Simulation summary

We ran SOGGA on trigonal Sc₆SnPbS [P3m1] and found that its calculated band gap is 0.00 eV.